Computed values

Calculations on an In atom (neighbours O at 2.10, 2.11 and 2.19 Å; nearest metal Ga at 3.35 Å; 2.1 Å from the defect) with the most spin in its sphere at an O vacancy holding one H (charge 0; as H on metal; the missing O was bonded to 2 In and 1 Zn; nearest metals In at 2.1 Å, Zn at 2.2 Å, In at 2.4 Å, Ga at 3.1 Å and Ga at 3.8 Å) in a-InGaZnO4 (low density, 4.75 g/cc) with LAK on r2SCAN geometries (remark: a learned potential made the glass; it may ionize in a larger cell; this form is never the stable one in HSE06) yield a site-projected s spin magnetisation (PAW sphere) of 0.220 electrons, a spin-up minus spin-down p occupancy of the atom's PAW sphere of 0.075 electrons and a d-projected spin population within the atomic PAW sphere of -0.007 electrons.